Calculations on a neutral missing O atom (VO) (site 1 of 3) in TiSi3O8 (space group Cmmm) (24-atom supercell, elemental reference states) with PBEsol yield an E_form of 5.84 eV.
With LDA, we obtain for neutral Ge on the Mo site (GeMo) in MoGeSi (space group I4mm) (27-atom supercell, elemental reference states) (remark: doubtful: it includes the strain energy of another functional's geometry) an E_form of 4.29 eV.
With PBEsol, we obtain for a neutral missing Mo atom (VMo) in WMo3 (space group R-3m) (32-atom host supercell, W-rich regime) an E_form of 3.03 eV.
With PET-OMat-S (machine-learned potential), we obtain for a neutral missing Cr atom (VCr) in GeCrTe3 (space group R-3) (30-atom supercell, elemental reference states) (remark: doubtful: it includes the strain energy of another functional's geometry) an E_form of 1.92 eV.
With MACE-MPA-0 (machine-learned potential), we obtain for a neutral missing As atom (VAs) (next to 4 Ga) in Ga2AlAs3 (space group P3m1) (24-atom supercell, elemental reference states) an E_form of 2.78 eV.
Calculations on a neutral missing S atom (VS) (next to 3 W) in WMoS4 (space group P-6m2) (in-plane strain: +2.25% biaxial, plane: (0001), cell size: 24 atoms, μi = μi(pure element)) with optB88-vdW yield an E_form of 3.60 eV.
With PBE, we obtain for a neutral O vacancy (site 6 of 6) in TiSiO4 (space group P2) (36-atom cell, from the pure elements) an E_form of 5.38 eV.
Calculations on a neutral missing P atom (VP) (next to 3 Mo and 3 Ta) in TaWMoP3 (space group P3m1) (24-atom supercell, elemental reference states) with PBE yield an E_form of 3.40 eV.
With vdW-DF-cx, we obtain for neutral Pb on the S site (PbS) (next to 3 Pb) in Pb6Zn2S3Se5 (space group Pm) (32-atom supercell, elemental reference states) (remark: doubtful: it includes the strain energy of another functional's geometry) an E_form of 3.49 eV.
With MACE-MPA-0 (machine-learned potential), we obtain for a neutral missing Mg atom (VMg) in spinel MgRh2O4 (28-atom supercell, elemental reference states) an E_form of 4.55 eV.
With PBE, we obtain for a neutral interstitial H atom (H_i) in ditantalum silicide (space group I4/mcm) (24-atom host supercell, Si-rich regime) (remark: doubtful: it includes the strain energy of another functional's geometry) an E_form of 0.02 eV.
Calculations on a neutral Mg vacancy in rutile MgF2 (space group P42/mnm) (24-atom cell, F-rich) with PBE yield an E_form of 1.97 eV.
Calculations on a neutral missing Sr atom (VSr) in SrAl4 (space group I4/mmm) (25-atom host supercell, Sr-rich regime) with PET-OMat-S (machine-learned potential) yield an E_form of 2.58 eV.
With PET-OMat-S (machine-learned potential), we obtain for a neutral missing As atom (VAs) (site 3 of 5) in In4AlAs5 (space group Cm) (30-atom supercell, elemental reference states) an E_form of 2.09 eV.
Calculations on a neutral missing Mo atom (VMo) (site 1 of 3) in NbMo3As4 (space group Pm) (biaxially strained by -1% in the (001) plane (ordered-cell indices), supercell of 32 atoms, chemical potentials of the pure elements) with PBEsol yield an E_form of 0.89 eV.
Calculations on a neutral interstitial Cu atom (Cu_i) in WReO6 (space group P4/mmm) (32-atom supercell, elemental reference states) with PBE yield an E_form of 1.28 eV.